Calculated properties

the HfTi2C(100) surface [Cmmm] (film thickness 6.9 Å) was studied in LDA, where its density of states within about 0.2 eV of the Fermi energy equals 1.147 states/eV per atom.